{"formula": "tetragonal (P42/nmc) ZrO2", "case": "clamped to the polar phase's (011) plane at -1% biaxial strain, in its own lowest orientation", "xc": "r²SCAN+rVV10", "average Born effective charge of Zr [e]": 5.45, "average Born effective charge of O [e]": -2.72}